B substituting for Ge or Si at the CoSi2(001)/Si0.5Ge0.5(001) interface, sheet concentration of 1.62×10¹⁴ atoms/cm² / r²SCAN (remark: another sort of site lies lower; the contact is strongly strained; an idealized interface; this method failed its lab check) / segregation energy from bulk Si0.5Ge0.5 -0.89 eV / segregation energy from bulk CoSi2 -1.85 eV / ΔE for solute transfer (bulk Si0.5Ge0.5 → bulk CoSi2) 0.96 eV
Y substituting for Co at the CoSi2(001)/Si(001) interface with a half monolayer of Co, sheet concentration of 1.69×10¹⁴ atoms/cm² / r²SCAN (remark: another sort of site lies lower; the contact is strongly strained; a lone dopant may differ; an idealized interface; this method failed its lab check) / segregation energy from bulk CoSi2 -3.74 eV
substitutional Zn impurity (Al or Ga site) at the Al0.5Ga0.5As/GaAs(001) interface, sheet concentration of 0.78×10¹⁴ atoms/cm² / r²SCAN / segregation energy from bulk GaAs 0.03 eV / segregation energy from bulk Al0.5Ga0.5As -0.12 eV
Te on the shared Ge/Si sublattice at the interface of PtSi(110) with Si0.5Ge0.5(111), sheet concentration of 1.25×10¹⁴ atoms/cm² / HSE06 (remark: a nearly equal site gives another shift; the reference site may not be converged; a lone dopant may differ; an idealized interface; the same calculation in r2SCAN failed its lab check) / segregation energy from bulk Si0.5Ge0.5 -2.03 eV / segregation energy from bulk PtSi -2.61 eV / ΔE for solute transfer (bulk Si0.5Ge0.5 → bulk PtSi) 0.58 eV
Sn substituting for Ga at the Pt(311)/GaN(10-10) interface, sheet concentration of 2.02×10¹⁴ atoms/cm² / HSE06 (remark: the reference site may not be converged; a lone dopant may differ; an idealized interface; the same calculation in r2SCAN failed its lab check on Si and Ge) / segregation energy from bulk GaN -2.45 eV
H as an interstitial at the interface of GaP on Si(001), 1.69×10¹⁴ per cm² / r²SCAN / ΔE_seg (bulk Si → interface) -0.06 eV / segregation energy from bulk GaP -0.42 eV / site energy inside GaP with respect to that inside Si 0.37 eV
Pt/GaAs junction, Pt(001) on GaAs(001), with Mg_Ga at the interface, sheet concentration of 1.56×10¹⁴ atoms/cm² / HSE06 (remark: the reference site may not be converged; an idealized interface; the same calculation in r2SCAN failed its lab check on Si and Ge) / segregation energy from bulk GaAs -0.74 eV
interfacial C occupying the N site in the HfN(111)/GaN(0001) junction, sheet concentration of 2.85×10¹⁴ atoms/cm² / r²SCAN (remark: the reference site may not be converged; a lone dopant may differ; an idealized interface; this method failed its lab check on Si and Ge) / segregation energy from bulk GaN -1.90 eV / segregation energy from bulk HfN 0.33 eV / ΔE for solute transfer (bulk GaN → bulk HfN) -2.24 eV
Si→B substitution at the NiSi(101)/Si(111) junction interface, sheet concentration of 0.97×10¹⁴ atoms/cm² / r²SCAN (remark: an idealized interface; this method failed its lab check) / ΔE_seg (bulk Si → interface) -0.71 eV / segregation energy from bulk NiSi -1.15 eV
carbon occupying the germanium site at the interface of GaAs grown on (001)-oriented germanium, sheet concentration of 1.55×10¹⁴ atoms/cm² / r²SCAN / ΔE_seg (bulk Ge → interface) -0.33 eV / change in the band discontinuities (GaAs minus germanium) 0.07 eV
Pd substituting for W at the WSi2(110)/Si(111) interface, sheet concentration of 0.49×10¹⁴ atoms/cm² / r²SCAN (remark: another sort of site lies lower; the contact is strongly strained; an idealized interface; this method failed its lab check) / segregation energy from bulk WSi2 -1.20 eV
substitutional B at the Ag(111)/Si(111) interface, on the Si site, sheet concentration of 0.65×10¹⁴ atoms/cm² / r²SCAN (remark: a nearly equal site gives another shift; an idealized interface; this method failed its lab check) / ΔE_seg (bulk Si → interface) -0.12 eV / change in n-type Schottky barrier height (doped − undoped) -0.02 eV
Te in place of Si at the interface of C54-TiSi2(311) on Si(111), 0.43×10¹⁴ per cm² / r²SCAN (remark: the contact is strongly strained; an idealized interface; this method failed its lab check) / ΔE_seg (bulk Si → interface) -1.93 eV / dopant energy at the interface minus that in bulk C54-TiSi2 -0.69 eV
Si→Sn substitution at the WSi2(110)/Si(001) junction interface, sheet concentration of 0.56×10¹⁴ atoms/cm² / r²SCAN (remark: an idealized interface; this method failed its lab check) / ΔE_seg (bulk Si → interface) -0.45 eV / segregation energy from bulk WSi2 -2.19 eV / change in n-type Schottky barrier height (doped − undoped) -0.02 eV
NiGe(001)/Ge(001) junction with Ti replacing Ni at the interface, sheet concentration of 1.03×10¹⁴ atoms/cm² / HSE06 (remark: the contact is strongly strained; an idealized interface; the same calculation in r2SCAN failed its lab check) / segregation energy from bulk NiGe -1.32 eV
tellurium occupying the germanium site at the interface of GaAs grown on (110)-oriented germanium, sheet concentration of 1.46×10¹⁴ atoms/cm² / r²SCAN / ΔE_seg (bulk Ge → interface) -0.22 eV
In in place of Si at the interface of TiSi(101) on Si(001), 0.84×10¹⁴ per cm² / r²SCAN (remark: an idealized interface; this method failed its lab check) / ΔE_seg (bulk Si → interface) -1.11 eV / segregation energy from bulk TiSi -1.71 eV / change in n-type Schottky barrier height (doped − undoped) 0.01 eV
Si→Sb substitution at the WSi2(110)/Si(111) junction interface, sheet concentration of 0.49×10¹⁴ atoms/cm² / r²SCAN (remark: a nearly equal site gives another shift; the contact is strongly strained; an idealized interface; this method failed its lab check) / ΔE_seg (bulk Si → interface) -0.65 eV / segregation energy from bulk WSi2 -2.72 eV
O_i at the NiGe(010)/Ge(001) interface, sheet concentration of 1.55×10¹⁴ atoms/cm² / HSE06 (remark: another sort of site lies lower; an idealized interface; the same calculation in r2SCAN failed its lab check) / ΔE_seg (bulk Ge → interface) -0.40 eV / segregation energy from bulk NiGe -1.91 eV / site energy inside NiGe with respect to that inside Ge 1.51 eV
Cu interstitial at the interface between Si0.75Ge0.25 and the Si(110) substrate, sheet concentration of 1.19×10¹⁴ atoms/cm² / r²SCAN (remark: the alloy is an ordered stand-in) / ΔE_seg (bulk Si → interface) -0.02 eV / segregation energy from bulk Si0.75Ge0.25 -0.08 eV / site energy inside Si0.75Ge0.25 with respect to that inside Si 0.07 eV
substitutional Si at the Al(001)/Ge(001) interface, on the Ge site, sheet concentration of 1.55×10¹⁴ atoms/cm² / HSE06 (remark: an idealized interface; the same calculation in r2SCAN failed its lab check) / ΔE_seg (bulk Ge → interface) 0.02 eV / change in n-type Schottky barrier height (doped − undoped) 0.00 eV
Al-doped type-B CoSi2/Si(111) interface (Al on Si site), sheet concentration of 0.65×10¹⁴ atoms/cm² / r²SCAN (remark: the contact is strongly strained; an idealized interface; this method failed its lab check) / ΔE_seg (bulk Si → interface) -1.47 eV / segregation energy from bulk CoSi2 -0.49 eV
Si→S substitution at the MoSi2(001)/Si(110) junction interface, sheet concentration of 1.59×10¹⁴ atoms/cm² / r²SCAN (remark: the contact is strongly strained; the reference site may not be converged; an idealized interface; this method failed its lab check) / ΔE_seg (bulk Si → interface) -1.96 eV / segregation energy from bulk MoSi2 -1.67 eV / site energy inside MoSi2 with respect to that inside Si -0.28 eV
C substituting for Si at the Si(110)/SiO2 interface (graded model), sheet concentration of 1.59×10¹⁴ atoms/cm² / r²SCAN (remark: an idealized interface; this method failed its lab check) / ΔE_seg (bulk Si → interface) -0.46 eV / ΔV_dopant (electron energy, SiO2 − Si) 0.00 eV
Co in place of Ni at the interface of NiSi(001) on Si(001), 0.56×10¹⁴ per cm² / r²SCAN (remark: the contact is strongly strained; an idealized interface; this method failed its lab check) / segregation energy from bulk NiSi 0.07 eV
Al in place of Si at the interface of WSi2(110) on Si(001), 0.56×10¹⁴ per cm² / r²SCAN (remark: an idealized interface; this method failed its lab check) / ΔE_seg (bulk Si → interface) -1.40 eV / segregation energy from bulk WSi2 -0.36 eV / change in n-type Schottky barrier height (doped − undoped) -0.02 eV
Zr substituting for Ti at the C54-TiSi2(111)/Si(001) interface, sheet concentration of 1.12×10¹⁴ atoms/cm² / r²SCAN (remark: an idealized interface; this method failed its lab check) / dopant energy at the interface minus that in bulk C54-TiSi2 -0.77 eV / change in n-type Schottky barrier height (doped − undoped) -0.02 eV
Si→Se substitution at the MoSi2(110)/Si(001) junction interface, sheet concentration of 1.12×10¹⁴ atoms/cm² / HSE06 (remark: the reference site may not be converged; an idealized interface; the same calculation in r2SCAN failed its lab check) / ΔE_seg (bulk Si → interface) -2.30 eV / segregation energy from bulk MoSi2 -2.88 eV / site energy inside MoSi2 with respect to that inside Si 0.58 eV
B in place of Ge at the interface of GeO2 on Ge(001), 0.78×10¹⁴ per cm² / r²SCAN (remark: an idealized interface; this method failed its lab check) / ΔE_seg (bulk Ge → interface) -2.09 eV
substitutional B on Ge or Si sites at the Si0.75Ge0.25/Si(110) interface, sheet concentration of 0.6×10¹⁴ atoms/cm² / r²SCAN (remark: the alloy is an ordered stand-in) / ΔE_seg (bulk Si → interface) -0.11 eV / segregation energy from bulk Si0.75Ge0.25 0.03 eV
Si→Ga substitution at the TiSi(001)/Si(111) junction interface, sheet concentration of 0.49×10¹⁴ atoms/cm² / r²SCAN (remark: the contact is strongly strained; an idealized interface; this method failed its lab check) / ΔE_seg (bulk Si → interface) -0.80 eV / segregation energy from bulk TiSi -0.60 eV
Si→Al substitution at the MoSi2(110)/Si(001) junction interface, sheet concentration of 0.56×10¹⁴ atoms/cm² / r²SCAN (remark: an idealized interface; this method failed its lab check) / ΔE_seg (bulk Si → interface) -1.51 eV / segregation energy from bulk MoSi2 -0.38 eV / change in n-type Schottky barrier height (doped − undoped) -0.01 eV